Calculated properties

La3Zn3Si2 (Cmcm)
functional: r2SCAN
density: 5.78 g/cm³
energy relative to competing phases: 41 meV per atom
cohesive energy Ec: 3.79 eV atom⁻¹
DOS at the Fermi level: 0.52 per eV per atom

cubic Ni3CdN (Pm-3m, No. 221)
functional: r2SCAN
density: 9.04 g/cm³
energy relative to competing phases: -84 meV per atom
cohesive energy Ec: 4.04 eV atom⁻¹
DOS at the Fermi level: 0.50 per eV per atom

tetragonal SrCu16Cd7Sn8S32 (I-42m, No. 121)
functional: r2SCANh
density: 4.68 g/cm³
energy relative to competing phases: 13 meV per atom

tetragonal Sr4InO5 (I4, No. 79)
functional: r2SCAN
density: 5.39 g/cm³
energy relative to competing phases: 125 meV per atom
cohesive energy Ec: 4.96 eV atom⁻¹
DOS at the Fermi level: 0.14 per eV per atom

α-manganese(II) molybdate
functional: r2SCAN+U
density: 4.14 g/cm³
energy relative to competing phases: 18 meV per atom
expt.: density = 4.05 g/cm³

tetragonal NbPt6Cd (P4/mmm, No. 123)
functional: r2SCAN
density: 18.05 g/cm³
energy relative to competing phases: -57 meV per atom
cohesive energy Ec: 5.76 eV atom⁻¹
DOS at the Fermi level: 0.50 per eV per atom

grumiplucite (Bi2HgS4)
functional: r2SCAN+rVV10
density: 6.99 g/cm³
energy relative to competing phases: -11 meV per atom
cohesive energy Ec: 3.00 eV atom⁻¹
expt.: density = 7.02 g/cm³ (grumiplucite, calculated from X-ray cell)

cubic Li4Rh8SbTe3 (Pm-3m, No. 221)
functional: r2SCAN+rVV10
density: 9.68 g/cm³
energy relative to competing phases: 128 meV per atom
cohesive energy Ec: 4.40 eV atom⁻¹
DOS at the Fermi level: 0.47 per eV per atom

W2CoB2 (Immm)
functional: r2SCAN
density: 14.65 g/cm³
energy relative to competing phases: -17 meV per atom
cohesive energy Ec: 7.03 eV atom⁻¹
DOS at the Fermi level: 0.47 per eV per atom

orthorhombic Ti3Nb2B6 (Cmmm, No. 65)
functional: PBEsol
density: 5.87 g/cm³
energy relative to competing phases: 1 meV per atom
DOS at the Fermi level: 0.32 per eV per atom

tetragonal Sr2FeAlO6 (P4/mmm, No. 123)
functional: r2SCAN
density: 5.39 g/cm³
energy relative to competing phases: 18 meV per atom
cohesive energy Ec: 5.48 eV atom⁻¹
DOS at the Fermi level: 0.25 per eV per atom

cubic DyEr6S8 (Fm-3m, No. 225)
functional: r2SCAN
density: 7.34 g/cm³
energy relative to competing phases: 5 meV per atom
DOS at the Fermi level: 0.30 per eV per atom

AgUF6 (P42/mcm)
functional: r2SCAN+rVV10
density: 6.17 g/cm³
energy relative to competing phases: -46 meV per atom
cohesive energy Ec: 4.98 eV atom⁻¹

CdZn4Se4S (Imm2)
functional: r2SCAN+rVV10
density: 5.24 g/cm³
energy relative to competing phases: 13 meV per atom
cohesive energy Ec: 3.02 eV atom⁻¹

orthorhombic Li2MgSiSe4 (Pmn21, No. 31)
functional: r2SCAN+rVV10
density: 3.41 g/cm³
energy relative to competing phases: 3 meV per atom
cohesive energy Ec: 3.71 eV atom⁻¹

η2-CuAl
functional: r2SCAN+rVV10
density: 5.53 g/cm³
energy relative to competing phases: -15 meV per atom
cohesive energy Ec: 4.17 eV atom⁻¹
DOS at the Fermi level: 0.19 per eV per atom
expt.: density = 5.31 g/cm³ (η)

trigonal MgZn2P2 (P-3m1, No. 164)
functional: r2SCAN
density: 4.17 g/cm³
energy relative to competing phases: -28 meV per atom
cohesive energy Ec: 2.77 eV atom⁻¹

orthorhombic TiTa3Si2 (Fmm2, No. 42)
functional: r2SCAN
density: 11.29 g/cm³
energy relative to competing phases: -8 meV per atom
DOS at the Fermi level: 0.59 per eV per atom

cubic Ge32OSe31 (Pm-3m, No. 221)
functional: r2SCAN
density: 5.68 g/cm³
energy relative to competing phases: 141 meV per atom
cohesive energy Ec: 3.33 eV atom⁻¹
DOS at the Fermi level: 0.02 per eV per atom

hexagonal Zr5BBi3 (P63/mcm, No. 193)
functional: r2SCAN
density: 9.48 g/cm³
energy relative to competing phases: -34 meV per atom
cohesive energy Ec: 5.20 eV atom⁻¹
DOS at the Fermi level: 0.32 per eV per atom

monoclinic Pb2HgO2I2 (C2/m, No. 12)
functional: optB86b-vdW
density: 8.28 g/cm³
energy relative to competing phases: -42 meV per atom

trigonal Ta10Al6B (P-31m, No. 162)
functional: r2SCAN
density: 11.89 g/cm³
energy relative to competing phases: 31 meV per atom
cohesive energy Ec: 6.66 eV atom⁻¹
DOS at the Fermi level: 0.59 per eV per atom

cubic BaSrZnWO6 (F-43m, No. 216)
functional: r2SCAN
density: 7.28 g/cm³
energy relative to competing phases: 13 meV per atom
cohesive energy Ec: 5.71 eV atom⁻¹

trigonal MnSn2I6 (P-31m, No. 162)
functional: r2SCAN+U+rVV10
density: 5.01 g/cm³
energy relative to competing phases: 10 meV per atom

triclinic Te2O3F2 (P-1, No. 2)
functional: r2SCAN+D4
density: 5.61 g/cm³
energy relative to competing phases: -18 meV per atom

monoclinic Hf6N5 (C2/m, No. 12)
functional: PBEsol
density: 13.88 g/cm³
energy relative to competing phases: 4 meV per atom
DOS at the Fermi level: 0.35 per eV per atom

IrO3 (R-3c)
functional: r2SCAN
density: 9.38 g/cm³
energy relative to competing phases: 111 meV per atom
DOS at the Fermi level: 0.44 per eV per atom

orthorhombic UWC2 (Pnma, No. 62)
functional: r2SCAN+rVV10
density: 14.70 g/cm³
energy relative to competing phases: -156 meV per atom
cohesive energy Ec: 7.84 eV atom⁻¹
DOS at the Fermi level: 0.56 per eV per atom

orthorhombic BaB4Se7 (Pmn21, No. 31)
functional: r2SCAN
density: 5.10 g/cm³
energy relative to competing phases: 21 meV per atom
cohesive energy Ec: 4.28 eV atom⁻¹

monoclinic LaV47N24 (Cm, No. 8)
functional: r2SCAN
density: 6.27 g/cm³
energy relative to competing phases: 68 meV per atom
cohesive energy Ec: 5.72 eV atom⁻¹
DOS at the Fermi level: 0.53 per eV per atom

cubic InTe3 (Im-3, No. 204)
functional: r2SCAN
density: 5.36 g/cm³
energy relative to competing phases: 248 meV per atom
cohesive energy Ec: 2.34 eV atom⁻¹
DOS at the Fermi level: 0.67 per eV per atom

rhombohedral MgSb2Te4 (R-3m, No. 166)
functional: r2SCAN+rVV10
density: 5.92 g/cm³
energy relative to competing phases: 14 meV per atom
cohesive energy Ec: 2.86 eV atom⁻¹